monoclinic Se₄V₃ [C2/m, no. 12] (-1% (001) biaxial strain) was studied in PBE, where its electronic DOS in a window of about ±0.2 eV centered on the Fermi energy equals 0.505 states/eV per atom, its spin polarization P close to the Fermi level equals 16.15 % and its max. atomic spin moment ms equals 2.174 μB.
Within PBEsol, tetragonal Mn₂Sb (remark: not the ground state) is found to have an electronic DOS in a window of about ±0.2 eV centered on the Fermi energy of 0.947 states/eV per atom, a spin polarization P close to the Fermi level of -6.34 % and a max. atomic spin moment ms of 2.861 μB. In experiments on it, the ordered moment is 3.87 μB (Cu2Sb type, for Mn, site M(II)).